Computed values

We ran PW6B95-D3(BJ)//ωB97X-D3(BJ) on the product adduct in the gas-phase ligand-exchange reaction of TaBr₅ with AlI₃ to give TaBr₄I and AlBrI₂ (spin singlet) (remark: not checked against measurements) and found that its enthalpy at 298 K relative to the separated reactants is -99.1 kJ/mol. When a 4-atom rhodium cluster supported on the bare (101̄0) surface of wurtzite ZnO (no chemical reaction with the support) is calculated with r2SCAN+rVV10 (remark: this method missed its lab check; its magnetic state differs between methods; the flat form isn't level), the energy of the heaped or upright form less the flat-lying form is -0.06 eV. When a t-ZrO₂ (001) slab in vacuum (P42/nmc, 6 cation layers) (hkl in the 3.6 × 3.6 × 5.2 Å cell setting, 1 HF/26 Å² adsorbed on each face) is calculated with r2SCAN+rVV10 (remark: not checked against measurements; the film left that phase as it relaxed, and what it became depends on the search), the mean bond length in cation layer 1 (counted from the surface, mean of both faces) is 2.112 Å, the mean bond length in cation layer 2 (counted from the surface, mean of both faces) is 2.142 Å and the mean bond length in cation layer 3 (counted from the surface, mean of both faces) is 2.146 Å. We ran r2SCAN+rVV10 on the reaction O-H* + Ru(acac)2(CO)2 → O-Ru(acac)(CO)2* + Hacac (Ru(acac)2(CO)2 = bis(acetylacetonato)dicarbonylruthenium) at a full inhibitor layer of bis(dimethylamino)dimethylsilane (bound by SiMe2(NMe2)2 + H* → SiC4H12N* + C2H7N; 0.7 per nm²) on methylated amorphous SiO2 (a model of SiOCH), with 2.8 Si-CH3 and 1.4 OH per nm² (1.45 nm² cell) (remark: not checked against measurements; from a constrained structure, not a true saddle; one patch of a glass that a learned potential made; the slab may have a lower form) and found that its transition-state energy (relative to the separated reactants) is 0.58 eV, its activation barrier (from the adsorbed state) is 1.40 eV and its shift of the transition-state energy by the inhibitor (inhibited less uninhibited surface, each at its best site) is 0.28 eV. When a freestanding (110) thin film (t = 1.88 nm) of Nb (Im3̄m, cubic) (8 monolayers) is calculated with PBEsol on rescaled r2SCAN geometries, the density of states at the Fermi level is 1.32 states/(eV atom). We ran PBEsol on r2SCAN+rVV10 geometries on SrSnO₃ (perovskite) ((110)-oriented film under 0% biaxial strain, Pnma phase, pseudocubic axes with a ≤ b) (remark: not checked against measurements; functionals give different space groups) and found that its mean Born effective charge of Sr along a is 2.50 e, its mean Born effective charge of Sr along b is 2.55 e, its mean Born effective charge of Sr along c is 2.54 e, its mean Born effective charge of Sn along a is 4.29 e, its mean Born effective charge of Sn along b is 4.28 e and its mean Born effective charge of Sn along c is 4.28 e. We ran transition-state theory on rev-vdW-DF2//r2SCAN+rVV10 on the reaction O-H* + MoOF4 → O-MoF4(OH)* on amorphous Ta2O5 with 4.7 OH per nm² (1.27 nm² cell, gas at 10 Pa) (remark: this method missed its lab check on sticking probabilities; a lower path may exist; a proton moves first, over the path's highest saddle; includes a surface proton's move; one patch of a glass that a learned potential made; other bonds change too; the slab has a lower form) and found that its log10 of the rate constant of the reaction from the adsorbed state in s⁻¹ (250 °C) is 10.9. We ran rev-vdW-DF2 on Mo(111) slab with an AlCl adsorbate layer (supercell area of 1.2 nm²) (remark: at best metastable in rev-vdW-DF2) and found that its work function (0.8 per nm²) is 4.47 eV and its mean Bader charge per adsorbate (0.8 per nm²) is 0.03 e.